Computed values

According to r2SCAN meta-GGA, GaPtTi2 in P4/mmm has an interband imaginary permittivity ε″ at 3 eV of 12 and an interband imaginary permittivity ε″ at 5 eV of 12. According to r2SCAN meta-GGA, Zr3YN4 in Pm-3m has an interband imaginary permittivity ε″ at 3 eV of 1.4 and an interband imaginary permittivity ε″ at 5 eV of 5.2. According to r2SCAN meta-GGA, ZrRh3Si2 in C2/m has an interband imaginary permittivity ε″ at 0.5 eV of 59, an interband imaginary permittivity ε″ at 0.75 eV of 40, an interband imaginary permittivity ε″ at 1 eV of 30, an interband imaginary permittivity ε″ at 1.25 eV of 27, an interband imaginary permittivity ε″ at 1.5 eV of 27 and an interband imaginary permittivity ε″ at 2 eV of 23. According to r2SCAN meta-GGA, Ag5Sr2Li5 in Pmmm has an interband imaginary permittivity ε″ at 0.5 eV of 94, an interband imaginary permittivity ε″ at 0.75 eV of 47, an interband imaginary permittivity ε″ at 1 eV of 26, an interband imaginary permittivity ε″ at 1.25 eV of 19, an interband imaginary permittivity ε″ at 1.5 eV of 12 and an interband imaginary permittivity ε″ at 2 eV of 5.7. At the r2SCAN meta-GGA level, Ga6In in P4/nbm shows an interband imaginary permittivity ε″ at 0.5 eV of 201, an interband imaginary permittivity ε″ at 0.75 eV of 158, an interband imaginary permittivity ε″ at 1 eV of 108, an interband imaginary permittivity ε″ at 1.25 eV of 99, an interband imaginary permittivity ε″ at 1.5 eV of 67 and an interband imaginary permittivity ε″ at 2 eV of 32. At the r2SCAN meta-GGA level, Pd5NiSe8 in F-43m shows an interband imaginary permittivity ε″ at 3 eV of 10 and an interband imaginary permittivity ε″ at 5 eV of 4.3. At the r2SCAN meta-GGA level, NaPdHg in Imma shows an interband imaginary permittivity ε″ at 3 eV of 6.9 and an interband imaginary permittivity ε″ at 5 eV of 2.9. According to r2SCAN meta-GGA, ZnAu5La6 in Immm has an interband imaginary permittivity ε″ at 3 eV of 4.6 and an interband imaginary permittivity ε″ at 5 eV of 8.8. According to r2SCAN meta-GGA, In4AuPtSr2 in Amm2 has an interband imaginary permittivity ε″ at 3 eV of 13 and an interband imaginary permittivity ε″ at 5 eV of 4.2. At the r2SCAN meta-GGA level, AlAg5Y6 in Cmmm shows an interband imaginary permittivity ε″ at 3 eV of 7.3 and an interband imaginary permittivity ε″ at 5 eV of 4.8. According to r2SCAN meta-GGA, Ir3Ca2Ge in R-3m has an interband imaginary permittivity ε″ at 0.5 eV of 66, an interband imaginary permittivity ε″ at 0.75 eV of 74, an interband imaginary permittivity ε″ at 1 eV of 44, an interband imaginary permittivity ε″ at 1.25 eV of 45, an interband imaginary permittivity ε″ at 1.5 eV of 37 and an interband imaginary permittivity ε″ at 2 eV of 25. According to r2SCAN+rVV10, Bi6LaCa in P4/mmm has an interband imaginary permittivity ε″ at 3 eV of 12 and an interband imaginary permittivity ε″ at 5 eV of 5.3. According to r2SCAN meta-GGA, GaCo4S8 in F-43m has an interband imaginary permittivity ε″ at 0.5 eV of 14, an interband imaginary permittivity ε″ at 0.75 eV of 4.3, an interband imaginary permittivity ε″ at 1 eV of 4.6, an interband imaginary permittivity ε″ at 1.25 eV of 5.4, an interband imaginary permittivity ε″ at 1.5 eV of 11 and an interband imaginary permittivity ε″ at 2 eV of 13. At the r2SCAN meta-GGA level, Pd4MgBa2Sb3 in P-4m2 shows an interband imaginary permittivity ε″ at 3 eV of 7.5 and an interband imaginary permittivity ε″ at 5 eV of 5.9. At the r2SCAN meta-GGA level, HoRhGe2 in Immm shows an interband imaginary permittivity ε″ at 0.5 eV of 46, an interband imaginary permittivity ε″ at 0.75 eV of 29, an interband imaginary permittivity ε″ at 1 eV of 26, an interband imaginary permittivity ε″ at 1.25 eV of 22, an interband imaginary permittivity ε″ at 1.5 eV of 19 and an interband imaginary permittivity ε″ at 2 eV of 16. At the r2SCAN+rVV10 level, CuAsS in R-3m shows an interband imaginary permittivity ε″ at 3 eV of 5.6 and an interband imaginary permittivity ε″ at 5 eV of 9.1. At the r2SCAN meta-GGA level, In3Ag2La2 in Cmcm shows an interband imaginary permittivity ε″ at 3 eV of 7.7 and an interband imaginary permittivity ε″ at 5 eV of 7.5. According to r2SCAN meta-GGA, Sr7Ca in Fm-3m has an interband imaginary permittivity ε″ at 0.5 eV of 43, an interband imaginary permittivity ε″ at 0.75 eV of 32, an interband imaginary permittivity ε″ at 1 eV of 21, an interband imaginary permittivity ε″ at 1.25 eV of 17, an interband imaginary permittivity ε″ at 1.5 eV of 12 and an interband imaginary permittivity ε″ at 2 eV of 5.1. At the r2SCAN meta-GGA level, Al3Co2La3 in C2/m shows an interband imaginary permittivity ε″ at 0.5 eV of 55, an interband imaginary permittivity ε″ at 0.75 eV of 47, an interband imaginary permittivity ε″ at 1 eV of 38, an interband imaginary permittivity ε″ at 1.25 eV of 31, an interband imaginary permittivity ε″ at 1.5 eV of 24 and an interband imaginary permittivity ε″ at 2 eV of 23. According to r2SCAN meta-GGA, Zn9Cu2Sc in P6/mmm has an interband imaginary permittivity ε″ at 0.5 eV of 100, an interband imaginary permittivity ε″ at 0.75 eV of 65, an interband imaginary permittivity ε″ at 1 eV of 47, an interband imaginary permittivity ε″ at 1.25 eV of 34, an interband imaginary permittivity ε″ at 1.5 eV of 36 and an interband imaginary permittivity ε″ at 2 eV of 29. At the r2SCAN meta-GGA level, Ni3Co3Ti2 in Pmmm shows an interband imaginary permittivity ε″ at 3 eV of 30 and an interband imaginary permittivity ε″ at 5 eV of 7.3. At the r2SCAN meta-GGA level, InCuYLi in F-43m shows an interband imaginary permittivity ε″ at 3 eV of 14 and an interband imaginary permittivity ε″ at 5 eV of 8.2. According to r2SCAN meta-GGA, FeMoV6 in Cmmm has an interband imaginary permittivity ε″ at 3 eV of 23 and an interband imaginary permittivity ε″ at 5 eV of 10. According to r2SCAN meta-GGA, PtRhNi2Si2 in P4mm has an interband imaginary permittivity ε″ at 3 eV of 15 and an interband imaginary permittivity ε″ at 5 eV of 10. At the r2SCAN meta-GGA level, NbTaTiZr in F-43m shows an interband imaginary permittivity ε″ at 3 eV of 17 and an interband imaginary permittivity ε″ at 5 eV of 13. At the r2SCAN meta-GGA level, AlIr5Nb4 in P4/mmm shows an interband imaginary permittivity ε″ at 3 eV of 25 and an interband imaginary permittivity ε″ at 5 eV of 14. At the r2SCAN meta-GGA level, PtGe (platinum monogermanide) in C2/m shows an interband imaginary permittivity ε″ at 3 eV of 19 and an interband imaginary permittivity ε″ at 5 eV of 9.0. According to r2SCAN meta-GGA, Cr2LaC2 in I4/mmm has an interband imaginary permittivity ε″ at 3 eV of 9.9 and an interband imaginary permittivity ε″ at 5 eV of 9.9. According to r2SCAN meta-GGA, IrRh2W in Ama2 has an interband imaginary permittivity ε″ at 0.5 eV of 61, an interband imaginary permittivity ε″ at 0.75 eV of 46, an interband imaginary permittivity ε″ at 1 eV of 36, an interband imaginary permittivity ε″ at 1.25 eV of 31, an interband imaginary permittivity ε″ at 1.5 eV of 32 and an interband imaginary permittivity ε″ at 2 eV of 43. At the r2SCAN meta-GGA level, Ru2YSb2 in I4/mmm shows an interband imaginary permittivity ε″ at 0.5 eV of 29, an interband imaginary permittivity ε″ at 0.75 eV of 27, an interband imaginary permittivity ε″ at 1 eV of 20, an interband imaginary permittivity ε″ at 1.25 eV of 14, an interband imaginary permittivity ε″ at 1.5 eV of 16 and an interband imaginary permittivity ε″ at 2 eV of 17. At the r2SCAN meta-GGA level, Zn12Pd3Ni in P4/mmm shows an interband imaginary permittivity ε″ at 0.5 eV of 37, an interband imaginary permittivity ε″ at 0.75 eV of 22, an interband imaginary permittivity ε″ at 1 eV of 7.2, an interband imaginary permittivity ε″ at 1.25 eV of 3.8, an interband imaginary permittivity ε″ at 1.5 eV of 2.8 and an interband imaginary permittivity ε″ at 2 eV of 9.4. According to r2SCAN meta-GGA, In3Pt2Ca2 in C2/m has an interband imaginary permittivity ε″ at 0.5 eV of 45, an interband imaginary permittivity ε″ at 0.75 eV of 35, an interband imaginary permittivity ε″ at 1 eV of 36, an interband imaginary permittivity ε″ at 1.25 eV of 32, an interband imaginary permittivity ε″ at 1.5 eV of 21 and an interband imaginary permittivity ε″ at 2 eV of 16.